{"formula": "ordered CuI0.75Cl0.25", "sg": "P-43m, no. 215", "case": "ε_biax = -1.5% in the (001) plane", "xc": "r2SCAN", "volume [Å³ per atom]": 25.0}